Calculated properties

* Hf in place of one Si atom 5.4 Å below the Sc-terminated ScSi(010) surface, axes c < a < b: rev-vdW-DF2 (remark: run without spin, though it may be magnetic) height of the hafnium atom over the uppermost atoms of the pristine surface -5.15 angstrom, Hf off-centering distance 0.23 angstrom, Hf–Si NN distance 2.62 angstrom, Hf–Sc NN distance 2.83 angstrom, Bader charge on Hf -0.33 e, Δr_max (host atoms) 0.30 angstrom